Simulation summary

| Formula | Space group | Case | Method | Result |
|---|---|---|---|---|
| hexagonal La2O3 | P-3m1 | vanadium on the La site | DD-RSH-CAM | V–O nearest-neighbour bond length for charge -1 2.06 Å; V displacement from the ideal lattice site, charge state -1 0.08 Å; V–O nearest-neighbour bond length for charge -2 2.08 Å; V displacement from the ideal lattice site, charge state -2 1.04 Å; V–O nearest-neighbour bond length for charge -3 2.08 Å; V displacement from the ideal lattice site, charge state -3 1.04 Å |
| B-Ta2O5 | - | vanadium on the Ta site | HSE | V–O nearest-neighbour bond length for charge -2 1.88 Å; V displacement from the ideal lattice site, charge state -2 0.10 Å; V–O nearest-neighbour bond length for charge -3 1.99 Å; V displacement from the ideal lattice site, charge state -3 0.13 Å |
| anatase TiO2 | I41/amd | vanadium (V, which isn't a vacancy) on Ti's site | HSE | V–O nearest-neighbour bond length for charge +1 1.84 Å; V displacement from the ideal lattice site, charge state +1 0.01 Å; V–O nearest-neighbour bond length for charge 0 1.89 Å; V displacement from the ideal lattice site, charge state 0 0.02 Å; V–O nearest-neighbour bond length for charge -1 1.93 Å; V displacement from the ideal lattice site, charge state -1 0.05 Å |
| Pb2ZrTiO6 | R3m | vanadium on the Zr site | HSE | V–O nearest-neighbour bond length for charge +1 1.69 Å; V displacement from the ideal lattice site, charge state +1 0.06 Å; V–O nearest-neighbour bond length for charge 0 1.67 Å; V displacement from the ideal lattice site, charge state 0 0.13 Å; V–O nearest-neighbour bond length for charge -1 1.91 Å; V displacement from the ideal lattice site, charge state -1 0.10 Å |
| Si2ON2 | Cmc21 | vanadium on the Si site | r²SCAN | V–O nearest-neighbour bond length for charge 0 1.77 Å; V displacement from the ideal lattice site, charge state 0 0.10 Å; V–O nearest-neighbour bond length for charge -1 1.83 Å; V displacement from the ideal lattice site, charge state -1 0.18 Å; V–O nearest-neighbour bond length for charge -2 1.89 Å; V displacement from the ideal lattice site, charge state -2 0.36 Å |
| MgO | Fm-3m | vanadium (V, which isn't a vacancy) on Mg's site | HSE | V–O nearest-neighbour bond length for charge +3 1.89 Å; V displacement from the ideal lattice site, charge state +3 0.00 Å; V–O nearest-neighbour bond length for charge +2 1.90 Å; V displacement from the ideal lattice site, charge state +2 0.00 Å; V–O nearest-neighbour bond length for charge +1 2.03 Å; V displacement from the ideal lattice site, charge state +1 0.00 Å |
| alpha-SnO | P4/nmm | vanadium on the Sn site | r²SCAN+rVV10 | V–O nearest-neighbour bond length for charge +1 1.95 Å; V displacement from the ideal lattice site, charge state +1 0.43 Å; V–O nearest-neighbour bond length for charge 0 1.97 Å; V displacement from the ideal lattice site, charge state 0 0.45 Å |
| monoclinic Ga2O3 | - | vanadium on the Ga site, on the 4i site with 6 O neighbours at a mean 2.00 Å | DD-RSH-CAM | V–O nearest-neighbour bond length for charge -1 2.08 Å; V displacement from the ideal lattice site, charge state -1 0.04 Å |